Computed values

cuprite dicopper oxide, H interstitial, q = +1, point group Cs; PBEsol at r2SCAN's lattice (remark: the structure may be metastable in r2SCAN); d(H–O) at the defect: 0.994 angstrom; d(H···O) from the defect H to the closest acceptor it faces: 2.34 angstrom
polar orthorhombic (Pca21) Hf0.5Zr0.5O2 with Gd on 6.25% of the cation sites, Ge on 3.12% of the cation sites and compensating vacancies on 1.56% of the O sites, stress-free, one quasi-random Zr15Hf14Gd2GeO63 cell, single domain, axis 1 the long one and 3 along the polarization as counted from fluorite; r2SCAN+rVV10 (remark: not checked against measurements); C44: 73 GPa; C55: 68 GPa; C66: 109 GPa
antipolar orthorhombic (Pbca) ZrO2 with Zn on 3.12% of the cation sites and compensating vacancies on 1.56% of the O sites, clamped to the polar phase's (111) plane at 0% biaxial strain, in its own lowest orientation, one quasi-random Zr31ZnO63 cell; r2SCAN+rVV10; mean net Bader charge of Zn: 1.37 e; mean net Bader charge of Zr: 2.69 e; mean net Bader charge of O: -1.34 e
titanium disilicide [Cmcm], Sc at the Ti position; PBEsol on r2SCAN geometries (remark: not checked against measurements); Sc impurity formation energy, referenced to bulk Sc and bulk Ti: 0.21 eV
cleavage of surface-bound AlCl into adsorbed Al and Cl atoms on the Al-terminated (100) facet of NiAl; harmonic transition-state theory on r2SCAN+rVV10//rev-vdW-DF2 (remark: the same calculation in rev-vdW-DF2 missed its lab check on barriers); decadic logarithm of the forward rate coefficient in s⁻¹ at 200 °C: 6.3; decadic logarithm of the forward rate coefficient in s⁻¹ at 300 °C: 7.3; decadic logarithm of the forward rate coefficient in s⁻¹ at 400 °C: 8.1; log10 kb (s⁻¹ per site, unit coverages) at 300 °C: 4.5; log10 γ at 300 °C, γ = reaction probability per gas-surface collision: 0.0
baddeleyite-type hafnium dioxide, S at the O position adjacent to a H interstitial, at the O site with 3 Hf neighbors (average distance 2.08 Å), spin moment 1 μB in the 0 charge state and 0 μB in the -1 charge state; HSE (remark: one charge is never the lowest (negative U)); (0/−) CTL above the VBM: 2.77 eV; (0/−) CTL below the CBM: 2.95 eV
reactant adduct in the vapor-phase ligand-exchange step Rh(CH2CHCH2)3 + Zn(C2H5)2 → Rh(CH2CHCH2)2(C2H5) + Zn(CH2CHCH2)(C2H5), multiplicity: singlet; ωB97X-D3(BJ); scissile Rh–C bond distance: 2.14 angstrom; Rh-C Mayer bond order (bond broken by the reaction): 1.70; scissile Zn–C bond distance: 1.98 angstrom; Zn-C Mayer bond order (bond broken by the reaction): 0.96; Rh–C distance (bond formed in the reaction): 4.23 angstrom; MBO of the Rh–C bond that forms in the reaction: 0.00
zinc-blende Si0.5Ge0.5, Zn at the Si position, an ordered alloy, charge 0, spin 1, about C3v symmetry, nucleus: Zn with 4 Ge at 2.37 to 2.46 Å, part of the defect, 2.46 Å from the atom with the most spin; PBEsol on HSE06 geometries (remark: probably depends on the cell's size; rough, as it's sensitive to the k-mesh; the isotropic part lacks core polarization); ⁶⁷Zn isotropic hyperfine interaction A_iso: -1.92 MHz; Zn-67 anisotropic HFCC A_dip (A∥ = A_iso + 2A_dip): -2.25 MHz
gas-phase abstraction Pt(CH3)2(cod) + Br → Pt(CH2)(CH3)(cod) + HBr, cod: 1,5-cyclooctadiene; r2SCAN-D4//ωB97X-D3(BJ) (remark: the same calculation in ωB97M-V missed its lab check on transition metals' reaction enthalpies); ΔH of reaction at 298 K: 18.7 kJ/mol
pristine RuAl(110), ordered monolayer of the amine C18H39N (R-NH2 → RNH2*, R = octadecyl), 1-molecule cell, 3.99 molecules/nm²; BEEF-vdW on rev-vdW-DF2 geometries (remark: not checked against measurements; r2SCAN+rVV10's magnetism here may be an artefact); energy change per molecule on reaction of the gas with the uncoated surface (negative if energy is released): -1.70 eV; substrate workfunction (WF) before SAM deposition: 4.91 eV
dimerized Si(100)-(2×1) with one terminal Si-H bond per dimer atom, etch step (*Si)2(*SiH)Si(OCH3) + HCl(g) → (*Si)2SiCl(OCH3) + *SiH2 (HCl breaking the Si-Si dimer bond), periodic slab with a lateral area of 1.18 nm²; HSE06-D3(BJ)//r2SCAN+rVV10 (remark: r2SCAN+rVV10 missed its lab check on barriers); activation barrier relative to the adsorbed reactants: 1.44 eV; ETS (relative to separated reactants): 1.06 eV; back-reaction barrier: 2.05 eV
β-Si3N4(0001) with 6.0 NH2 and 6.0 NH per nm², band of the scissor of NH2 bonded to Hf and Si (mixed with the scissor of NH2 bonded to Hf; 3 modes per cell) at the reacting site before the step N-HfCl(NH2)2* + NH3 → N-Hf(NH2)3* + HCl (earlier: HfCl4 binds at N-H and loses Cl as HCl, then NH3 replaces the grafted group's Cl with NH2, releasing HCl (twice)), 1.5 nm² cell; GGA-PBEsol (remark: not checked against measurements); IR intensity per cell from the dynamic dipole normal to the surface: 27 km/mol
normal-density amorphous SiO2 generated by bond switching, reaction Si-O + HBr → Si-Br + H-O of one molecule with one Si-O bond, single reaction site picked for a low TS: breaking bond 1.62 Å, first shell of attacked Si 4 O, first shell of leaving O 2 Si, angle at leaving atom 122°; transition-state theory on r2SCAN+rVV10 (remark: not checked against measurements; the glass is a bond-switching model; may be several orders of magnitude too high; rough, as the saddle's unstable mode wasn't resolved; the attacked bond doesn't fully break; no tunnelling or back reaction); log10 of the rate constant in s⁻¹ from the pre-reaction complex at 25 °C: 5.0; log10 per-bond rate (s⁻¹, equilibrated with 1 bar of gas, 25 °C): -5.6
*CH3CH2OH → *CH3CHOH + *H on C6H6*-precovered Mo(110), 1.7 C6H6* nm⁻², simulation cell of 1.75 nm² in the surface plane; RPBE//rev-vdW-DF2 (remark: any barrier to entering the layer is left out); Ea,app (from the gas-phase reactant): 1.11 eV
alpha-Al2O3 [R-3c], Ca on Al's site next to Ca on Al's site, charge -1, spin 1/2, about C1 symmetry, nucleus: Al with 6 O at 1.85 to 1.98 Å, 2.76 Å from the atom with the most spin; HSE; e²qQ/h of ²⁷Al: -2.63 MHz; asymmetry parameter η: 0.86; spin density integrated over the atom's Voronoi cell: -0.005 electrons; atomic s spin population ρs (PAW sphere): -0.001 electrons; l = 1 component of the spin population in the atom's PAW sphere: -0.002 electrons; d-projected spin magnetization within the atom's PAW sphere: -0.001 electrons
β-Ga2O3 (010) surface without adsorbates, C atom (in C4H12N2Si; bonded to 3 H and N; C-N 1.49 Å; one of 3 alike) of reacted SiH(NMe2)3 (split into C4H12N2Si (on Ga and O), H (on Ga) and C2H6N (on Ga)), at a coverage of 0.73/nm²; r2SCAN on r2SCAN+rVV10 geometries (remark: the surface is metastable, as it has a lower form; other products may be lower); C Bader charge (ground state): 0.28 e; Bader charge on C in the core-hole state, including the charge of the hole: -0.82 e; extra electrons in the adsorbate's Bader volumes with the core hole relative to the ground state (overestimate of charge transfer): 0.17; spread of initial-state C 1s binding-energy shifts over like sites (maximum minus minimum): 0.10 eV
Si_Hf defect near the orthorhombic Hf0.5Zr0.5O2(100)/amorphous SiO2 interface, 0.1 Å into the amorphous SiO2 from interface 1, at a site bonded to 6 O, Fermi level at the VBM of orthorhombic Hf0.5Zr0.5O2, against Si and hcp Hf; HSE (remark: one site in one model; includes a wider rearrangement of the stack; not converged with the cell's size; a hybrid's energy for a metal is a doubtful reference; not checked against measurements); E_form(q = 0): 2.64 eV; E_form(q = -1): 8.14 eV; E_form(q = -2): 12.73 eV
monoclinic ZrO2 [P21/c], Al on Zr's site next to Ga on Zr's site, charge -1, spin 1/2, about C1 symmetry, nucleus: O with 1 Al at 1.94 Å and 1 Zr at 2.23 Å, with the most spin; r2SCAN on HSE06 geometries (remark: this charge is never the stable one; in a test radical the isotropic part was over 25% off the all-electron value); ¹⁷O isotropic hyperfine coupling constant: -93.3 MHz; ¹⁷O dipolar hyperfine coupling T (A∥ = a_iso + 2T): -115 MHz
Au at the fcc Cu Σ17(410)[001] symmetric tilt grain boundary, areal solute density 1/0.79 nm⁻²; r²SCAN (remark: not checked against measurements); energy change on moving the solute from a substitutional site in bulk Cu to the free-surface site where cleavage leaves it: -0.59 eV
α-AlF3(01-12) with one added AlF3 unit, reaction Al* + 3 F* + Hacnac(g) → AlF2(acnac)(g) + HF(g) (acnac = 4-iminopent-2-en-2-olate) at the added Al atom (originally bonded to 5 F), 1.92 nm² cell; RPBE//r2SCAN+rVV10 (remark: r2SCAN+rVV10 missed its lab check on which materials etch); overall ΔE per removed atom: 1.03 eV
diamond-cubic germanium, Bi–vacancy pair, lowest formation energy configuration for each q; HSE; formation energy change ΔE_form of the defect in charge state 0 for a -1.5% hydrostatic change in cell volume: -35 meV; formation energy change ΔE_form of the defect in charge state 0 for a +1.5% hydrostatic change in cell volume: 16 meV; change in defect formation energy at -2% biaxial strain in the (001) plane, most favorable orientation, charge state 0: -333 meV; change in defect formation energy at +2% biaxial strain in the (001) plane, most favorable orientation, charge state 0: -90 meV; strain-induced shift in formation energy for the lowest-energy defect orientation, uniaxial stress along [110], +1% strain, q = 0: -19 meV
O-site Cl in amorphous In-Zn mixed oxide ([In]:[Zn] = 2:1), averaged over sites, Fermi level at EC, chemical potentials from ½Cl2 and ½O2; HSE (remark: a learned potential made the glass; not checked against measurements; some sites trap no further electrons); E_form, charge state +1: 0.87 eV
a-In-Zn-O (cation ratio In:Zn = 1:1), O atom (bonded to 4 Zn; 2.75 Å from the defect) at an O vacancy (charge 0; the missing O was bonded to 1 In and 2 Zn; nearest metals Zn at 1.7 Å, In at 1.8 Å, Zn at 2.3 Å, Zn at 3.4 Å and Zn at 3.5 Å); LAK on r2SCAN geometries (remark: such values missed their lab check; a learned potential made the glass; the structure isn't a minimum in HSE06); ¹⁷O quadrupole coupling constant (C_Q): 3.10 MHz
amorphous In-Ga oxide (In:Ga = 1:2), O atom (bonded to 1 In and 3 Ga; to 1 In and 2 Ga without the defect; 3.26 Å from the defect) at interstitial H (charge +1; as a hydroxyl; nearest metals Ga at 2.3 Å, Ga at 2.7 Å, In at 2.7 Å, Ga at 2.8 Å and Ga at 2.9 Å); r²SCAN (remark: such values missed their lab check; a learned potential made the glass; includes a lasting rearrangement of the glass); ¹⁷O quadrupole coupling constant (C_Q): 4.05 MHz; electric field gradient asymmetry parameter: 0.28
6-cation-layer (10-11) free-standing slab of La2O3 in the hexagonal P-3m1 phase, indices based on a 3.9 × 3.9 × 6.1 Å unit cell, 2×1 supercell, coverage of 5 H2O per 55 Å² on each side; one-shot HSE06 on r2SCAN+rVV10 orbitals and geometries (remark: not checked against measurements; sensitive to the arrangement of H; the k-mesh can miss a band edge); mean IE of the two faces: 6.45 eV; mean electron affinity of the two faces: 0.93 eV; computed band gap Eg (counting any surface states): 5.52 eV
a-InGaZnO4 model prepared by cooling at 3 K/ps, O atom (bonded to 1 In and 3 Zn; to 1 In and 4 Zn without the defect; 2.75 Å from the defect) at an O vacancy holding one H (charge -1; as H on metal; the missing O was bonded to 2 In and 1 Zn; nearest metals In at 1.8 Å, In at 1.9 Å, Zn at 2.2 Å, Ga at 3.3 Å and Zn at 3.5 Å); r²SCAN (remark: such values missed their lab check; a learned potential made the glass; it may ionize in a larger cell; metals trap two of the electrons, and in HSE06 such forms are almost never as stable as charge +1); ¹⁷O quadrupole coupling constant (C_Q): 2.09 MHz; electric field gradient asymmetry parameter: 0.81
near-interfacial V_O in a stack of nitrided SiO2 on the polar basal planes of 4H-SiC, SiO2/C-face 4H-SiC(000-1) after nitridation, within the amorphous SiO2 layer 5.4 Å from interface 2, bonded neighbors of the site: 2 Si; HSE (remark: one site in one model; the carrier is trapped on other atoms nearby; its rebonding leaves an atom further out short of a bond; not converged with the cell's size; this method missed its lab check); vertical charge transition level (charge +2 to +1) above the valence-band maximum of 4H-SiC: 0.52 eV; energy gained by relaxing the defect in charge state +1 from the geometry of charge state +2: 0.31 eV; mass-weighted displacement ΔQ between charge states +2 and +1: 2.1 amu^½ Å
potassium tantalum oxide [Pm-3m], cubic perovskite, uniaxial tension along [110], lateral stresses relaxed; r²SCAN (remark: run without spin, though a magnetic state lies lower at the highest stress; past the first instability in r2SCAN); volumetric strain at a tensile strain of 30%: 20.6 %; volumetric strain at a tensile strain of 32.5%: 22.9 %; volumetric strain at a tensile strain of 35%: 25.2 %; volumetric strain at a tensile strain of 37.5%: 27.4 %; volumetric strain at a tensile strain of 40%: 29.8 %; volumetric strain at a tensile strain of 42.5%: 31.8 %
Si(001)–Si3N4 interface, N atom (bonded to 3 Si at 1.77 to 1.81 Å; 1.5 Å from the defect's centre; 1.9 Å into the Si from the interface) at a Si vacancy (charge 0; 2.5 Å into the Si from the interface) in a stack; HSE06 ΔSCF (remark: atoms' shifts narrowly missed their lab check; one small model of the interface; atoms move off their sites; includes this model's interface dipole); core-level shift (CLS) of N 1s from its mean binding energy inside the pristine (defect-free) amorphous Si3N4: -0.21 eV
lutetium-doped GaN, hexagonal BN-like polymorph with planarity enforced, 33.3% cation-site doping, Ga32Lu16N48 SQS supercell, one configuration, coherent with wurtzite (0001) at 0% biaxial strain; GGA-PBEsol (remark: not checked against measurements); unit-cell dimension a: 3.359 angstrom; c lattice parameter: 5.000 angstrom
amorphous La2Si2O7, reaction La-O + H2 → La-H + H-O of one molecule with one La-O bond, at one 2.64 Å bond picked as typical, with the attacked La bonded to 8 O, and the leaving O to 1 Si and 3 La at angles of 94°, 98° and 113° to the bond, at the transition state; r2SCAN+rVV10 (remark: a learned potential made the glass; other bonds change too; the attacked bond doesn't fully break); wavenumber of the imaginary mode with the remaining glass immobilised: 172 cm⁻¹; distance between the attacked La and the leaving O: 2.75 angstrom; distance of the molecule's attacking hydrogen atom from the attacked lanthanum atom: 2.37 angstrom; attacking hydrogen–transferred hydrogen separation: 2.06 angstrom; leaving O–transferred H separation: 0.98 angstrom
Hf0.5Zr0.5O2:(Sc,Mo) in the polar Pca2₁ phase, on 12.5% and 6.25% of cation sites respectively, zero pressure, one Hf13Zr13Sc4Mo2O64 SQS; LDA (remark: not checked against measurements); unit-cell dimension a: 5.191 angstrom; lattice constant b: 4.978 angstrom; c lattice parameter: 5.001 angstrom